crystal & system & method & remark & result \\
\hline
RuAl deposition on RuAl(110) (mixed Al/Ru termination) by two-step Ru(CO)5–Al(CH3CH(CH2)CH3)3 thermal ALD cycles & doses: 10 Pa for 2 s then 100 Pa for 10 s, with 5 s purges & a mean-field microkinetic model on optB88-vdW//rev-vdW-DF2 (worse than guessing on published processes) & this model missed its lab check; growth from the precursor alone may be false; the model has no sink for the precursor's carbon, so any that stays limits growth; unlimited, CVD-like growth from an endless supply of gas, off the film's composition, with solid C favoured & net Al growth per cycle (400 °C) 1500 atoms/nm²; net Ru growth per cycle (400 °C) 72000 atoms/nm² \\
thermal ALD of CuAl on Al/Cu-terminated η2-CuAl(001) (axes b < c < a) from Cu(hfac)(vtms), then Al(C2H5)3 & doses: 10 Pa for 2 s then 100 Pa for 10 s, with 5 s purges, hfac: hexafluoroacetylacetonate, vtms: vinyltrimethylsilane, SiC5H12 & a mean-field microkinetic model on RPBE//rev-vdW-DF2 (worse than guessing on published processes) & this model missed its lab check; the precursor already loosens a ligand as it lands; the model has no sink for the precursor's carbon, so any that stays limits growth; saturation is unsure, as dense layers rebuild the surface; no growth of CuAl, with solid Al2O3 favoured; that may be false, as this functional puts deposition too far uphill & net Al growth per cycle (100 °C) 0.00 atoms/nm²; net Cu growth per cycle (100 °C) 0.00 atoms/nm²; net Al growth per cycle (200 °C) 0.00 atoms/nm²; net Cu growth per cycle (200 °C) 0.00 atoms/nm² \\
thermal ALD of Al3Ti on Al-terminated Al3Ti(110) from TiCpCl3, then Al(C2H5)3 & doses: 10 Pa for 2 s then 100 Pa for 10 s, with 5 s purges & a mean-field microkinetic model on r²SCAN+rVV10//rev-vdW-DF2 (worse than guessing on published processes) & this model missed its lab check; the model has no sink for the precursor's carbon, so any that stays limits growth; no growth of Al3Ti, with solid TiC favoured; that may be false, as this functional puts deposition too far uphill & net Al growth per cycle (100 °C) 0.00 atoms/nm²; net Ti growth per cycle (100 °C) 0.00 atoms/nm²; net Al growth per cycle (200 °C) 0.00 atoms/nm²; net Ti growth per cycle (200 °C) 0.00 atoms/nm²; net Al growth per cycle (300 °C) 0.00 atoms/nm²; net Ti growth per cycle (300 °C) 0.00 atoms/nm² \\